At the LC-ωPBE-D3(BJ)/SMD//B3LYP-D4 with no outer waters level, [Sn(NH₃)(H₂O)₄]²⁺ + NH₃ = [Sn(NH₃)₂(H₂O)₂]²⁺ + 2 H₂O (aqueous) (remark: the same calculation in ωB97M-V/SMD missed its lab check; the method's mean absolute error on like measurements is 10.4 log units) shows a log10 K_assoc at T = 25 °C of 8.0.
At the r²SCAN molecular dynamics level, the recoil ejection of O from the surface of fluorinated bixbyite Y₂O₃(111) (3.1 bridging F nm⁻²) (O sitting 1.78 Å below the top atom, 4-fold coordinated to substrate Y, one run after a 12.23 eV kick straight out along the normal, lateral cell area 1.94 nm², 0 K) shows an attractive force drawing O back to the surface after 4.48 fs of 2.01 eV/Å, an attractive force drawing O back to the surface after 9.16 fs of 3.32 eV/Å, an attractive force drawing O back to the surface after 13.35 fs of 4.21 eV/Å, an attractive force drawing O back to the surface after 19 fs of 3.97 eV/Å, an attractive force drawing O back to the surface after 25.59 fs of 2.46 eV/Å and an attractive force drawing O back to the surface after 31.81 fs of 1.70 eV/Å.
At the HISS level, F on O's site next to Sn on Si's site in alpha-quartz SiO2 (P3221) (net spin 1 μB at charge 0 and 0 μB at charge -1, in a metastable form at charge 0) (remark: it has rearranged away from the named sites; this method missed its lab check) shows a (0/-) acceptor level above the valence band of 5.01 eV and a (0/-) acceptor level below the conduction band of 3.97 eV.
At the PBE0-D3(BJ)/SMD//B3LYP-D4 level, the breaking of the Si–O bond of Si(OH)₂–O by HF accompanied by HCl in aqueous solution, in the Si(OH)₂O(SiH₂O) ring representing strained SiO₂ (3 additional explicit water molecules, 1 M preassociated etchant, associative pathway) (remark: this method missed its lab check; no saddle was found, so a constrained structure stands in for it; in ωB97M-V/SMD it lies below a neighboring minimum, so is no barrier from that side) shows a ΔG_TS2 (Si-O breaking + H transfer, T = 25 °C, relative to the free reactants) of -23.7 kJ/mol.
According to r²SCAN on r²SCAN+rVV10 geometries, a Cl atom (bonded to Al; accepting an H bond from N) of intact adsorbed AlMe2Cl on β-Si₃N₄(0001) surface with 6.0 F and 6.0 NH per nm² (surface coverage 0.67 nm⁻²) has a Cl Bader charge (ground state) of -0.81 e, a final-state partial charge on Cl from Bader analysis, including the charge of the core hole of 0.00 e and a Bader electrons gained by the adsorbate upon core-hole creation (overestimates the charge transfer) of 0.08.
At the PBEsol on HSE06 geometries level, a nearest-neighbor Au_Si–Naᵢ pair in Si-I (charge +1, spin 1/2, about Cs symmetry, nucleus: Si with 3 Si at 2.28 to 2.47 Å, 1 Au at 2.49 Å and 1 Na at 2.57 Å, 3.84 Å from the atom with the most spin) (remark: the ground state is unsure) shows an integrated spin magnetization in the atom's Voronoi volume of 0.011 electrons.
According to r²SCAN+rVV10//rev-vdW-DF2, the reaction (Cp)* → cyclo[CCHCHCHCH]* + H* on Al/Cu-terminated η2-CuAl(001) (axes b < c < a) (remark: not checked against measurements) has a reaction energy for separately adsorbed reactants and products of 0.19 eV.
At the G0W0@ωB97X-D3(BJ)//ωB97X-D3(BJ) level, gaseous ScCl2 (name: scandium dichloride) (remark: not checked against measurements) shows an IE of occupied level 1, numbered from the top with degenerate levels merged of 7.4 eV, an IE of occupied level 2, numbered from the top with degenerate levels merged of 11.5 eV, an IE of occupied level 3, numbered from the top with degenerate levels merged of 11.7 eV, an IE of occupied level 4, numbered from the top with degenerate levels merged of 12.7 eV, an IE of occupied level 5, numbered from the top with degenerate levels merged of 23.7 eV and an IE of occupied level 6, numbered from the top with degenerate levels merged of 38.1 eV.
At the LAK on r²SCAN geometries level, an O atom (bonded to 3 In and 1 Zn; 3.04 Å from the defect) at an O vacancy holding one H (charge +1; as H on metal; the missing O was bonded to 1 In and 3 Zn; nearest metals Zn at 2.0 Å, In at 2.2 Å, Zn at 2.3 Å, In at 3.0 Å and Zn at 3.1 Å) in indium zinc oxide (amorphous, 1 In per 1 Zn) (remark: such values missed their lab check; a learned potential made the glass; includes a lasting rearrangement of the glass) shows an electric quadrupole coupling constant C_Q of the O-17 nucleus of 3.32 MHz.
According to PBEsol, the band of the Ru-C stretch of CH bonded to two C and Ru (mixed with the skeletal bend at CH bonded to two C and Ru; one mode per cell) at the reacting site before the step C5H5* + H* → CpH (earlier: CpH dissociates at a bond to H) on bare ruthenium (0001) substrate (cell covering 1.0 square nanometres) (remark: such values missed their lab check in r2SCAN+rVV10) has a harmonic frequency of 409 cm^-1.
At the r²SCAN ΔSCF on r²SCAN+rVV10 geometries level, a surface Al atom (bonded to F and 3 N; 1.7 Å below the adsorbate-free surface's top heavy atom; one of 2 alike) beside reacted GaMe3 (split into C2H6Ga (on Al and F) and CH3 (on Al)) on F/AlN(0001) at θ = 0.75 F per surface Al (surface coverage 1.00 nm⁻²) (remark: its lab check passed, but had no case like this; the slab has an unscreened polarization field; other products may be lower) shows a screening component of the substrate-referenced aluminum 2p3/2 binding-energy shift of 0.42 eV.
According to r²SCAN with half a core hole, an O atom (neighbours Ga at 1.85 Å (which has 4 O), Ga at 1.98 Å (5 O), In at 2.13 Å (5 O); 3.13 Å from the defect) at an O vacancy (charge 0; the missing O was bonded to 4 In; nearest metals In at 1.9 Å, In at 2.1 Å, In at 2.2 Å, Ga at 3.3 Å and In at 3.6 Å) in indium gallium oxide (amorphous, 1 In per 2 Ga) (convolved with a 1 eV broadening function, energies calibrated on the observed peak of ZnO) (remark: such values missed their lab check; a learned potential made the glass) has an O K-edge onset energy (σ = 0.25 Mb) of 531.80 eV, an absorption-weighted mean photon energy ⟨E⟩ at the O K edge from 528 to 548 eV of 539.11 eV, an oxygen K-edge absorption peak energy (1st of 3 peaks) of 533.5 eV, an O K-edge absorption peak energy (2nd of 3 peaks) of 539.0 eV and an energy position of peak 3 of 3 in the O K-edge absorption spectrum of 542.2 eV.
At the ωB97M-V//ωB97X-D3(BJ) level, a ligand-transfer intermediate in the gas-phase reaction ZrF₄ + SiH₂Cl₂ → ZrHF₃ + SiHCl₂F (S = 0, new bonds formed and old bonds not yet broken) (remark: not checked against measurements) shows a H(298 K) − ΣH(free reactants, 298 K) of 64.4 kJ/mol.
At the r²SCAN on HSE06 geometries level, a nearest-neighbor Cl_O–V_O pair in baddeleyite (ZrO₂) (charge state +2, total spin 1/2, O sites with CN = 3 (avg. O–Zr 2.09 Å) and CN = 3 (avg. 2.09 Å), point group ≈ C1) shows a total spin-up minus spin-down population of the Cl atoms of 0.07 electrons, a total spin-up minus spin-down population of the O atoms of 0.27 electrons and a total spin-up minus spin-down population of the Zr atoms of 0.66 electrons.
According to HSE06 (relaxed in HSE06), O-site F in amorphous Ga-Zn mixed oxide ([Ga]:[Zn] = 1:5) (site-averaged, EF at the CBM, relative to ½F₂ and ½O₂) (remark: a learned potential made the glass; not checked against measurements) has an E^f (q = +1) of -0.59 eV.
At the G0W0@ωB97X-D3(BJ)//ωB97X-D3(BJ) level, gaseous MgCp (name: (cyclopentadienyl)magnesium) (remark: not checked against measurements) shows an IE of occupied level 1, numbered from the top with degenerate levels merged of 6.9 eV, an IE of occupied level 2, numbered from the top with degenerate levels merged of 8.8 eV, an IE of occupied level 3, numbered from the top with degenerate levels merged of 13.0 eV, an IE of occupied level 4, numbered from the top with degenerate levels merged of 13.5 eV, an IE of occupied level 5, numbered from the top with degenerate levels merged of 13.7 eV and an IE of occupied level 6, numbered from the top with degenerate levels merged of 17.5 eV.
According to r²SCAN, a nearest-neighbor Ge_Ga–Li_Ga pair in wurtzite GaN (#186) (charge -1, atom: Ge with 4 N at 1.82 to 1.90 Å, part of the defect) has a net Bader charge on Ge in the ground state of 2.02 e.
At the binary-encounter-Bethe (BEB) theory on G0W0 levels//ωB97X-D3(BJ) level, gaseous GaMeBr (name: bromo(methyl)gallium) (remark: this method missed its lab check) shows a peak value of the total electron ionisation cross-section Q_ion of 11.0 Å².
According to rev-vdW-DF2, the reaction SiHCl₃* → SiHCl₂* + Cl* on Ru/Si-terminated CsCl-type RuSi(110) with 16.5 Ru per nm² preadsorbed (0.97 nm² of surface per periodic cell) (remark: this method missed its lab check on clean surfaces' barriers; the program warned about an electronic state; the saddle is mainly another motion than the bond's breaking; further bonds break past the saddle) has a transition-state energy relative to the gas-phase reactant of -0.61 eV.
At the r²SCAN+rVV10 on rev-vdW-DF2 geometries level, an ordered monolayer of the amine C4H11N (R-NH2 → RNH2*, R = butyl) on pristine (010) surface of β-Ga₂O₃ (grafting density 4.37 molecules/nm², 3 per simulation cell) (remark: not checked against measurements; the uncoated surface has a lower, rebuilt form; includes a rearrangement of the surface) shows a ΔE_rxn per molecule (vs uncoated surface + gas, negative if favourable) of -2.00 eV.
According to transition-state theory with Eckart tunneling on PBE0-D3(BJ)//ωB97X-D3(BJ), the reaction of VOCl₃ with HCOOH to form VO(HCOO)Cl₂ and HCl in the gas phase (remark: the same calculation in ωB97M-V missed its lab check on rates) has a log10 of the high-pressure-limit rate constant (cm³ molecule⁻¹ s⁻¹) at 100 °C of -18.6, a log10 of the high-pressure-limit rate constant (cm³ molecule⁻¹ s⁻¹) at 200 °C of -17.7, a log10 of the high-pressure-limit rate constant (cm³ molecule⁻¹ s⁻¹) at 300 °C of -17.1 and a log10 of the high-pressure-limit rate constant (cm³ molecule⁻¹ s⁻¹) at 400 °C of -16.7.
At the r²SCAN+rVV10//rev-vdW-DF2 level, RhCl₃ adsorbed on H-precovered Rh(111) with 11.9 H atoms per nm² (1.01 nm² of surface per periodic cell) (remark: the same calculation in rev-vdW-DF2 missed its lab check on clean surfaces; the slab's lower magnetic state isn't used) shows a surface binding energy of the adsorbate, Eb (negative if bound) of -4.06 eV.
According to r²SCAN, an O atom (neighbours Ga at 1.88 Å (which has 4 O), Ga at 1.90 Å (5 O), In at 2.41 Å (6 O), In at 2.43 Å (5 O); 2.47 Å from the defect) at interstitial H (charge -1; as H on metal; nearest metals In at 1.8 Å, Ga at 1.9 Å, Ga at 2.3 Å, In at 2.6 Å and Ga at 3.7 Å) in In-Ga-Zn oxide (amorphous, 3:2:1 metal atomic ratio) (remark: such values missed their lab check; a learned potential made the glass; usually not the lowest form at this charge; includes a lasting rearrangement of the glass) has an electric quadrupole coupling constant C_Q of the O-17 nucleus of 3.56 MHz and an electric field gradient asymmetry parameter of 0.25.
According to HSE06 (relaxed in HSE06) + transition-state theory with r²SCAN prefactors, interstitial oxygen in amorphous indium gallium oxide (In:Ga = 1:5) (averaged over sites) (remark: a learned potential made the glass; not checked against measurements; a lower hop is often missed) has a log₁₀(k/s⁻¹) for the lowest-barrier hop of the excess oxide ion, q = -2, 100 °C of 1.4, a log₁₀(k/s⁻¹) for the lowest-barrier hop of the excess oxide ion, q = -2, 250 °C of 4.8 and a log₁₀(k/s⁻¹) for the lowest-barrier hop of the excess oxide ion, q = -2, 400 °C of 6.7.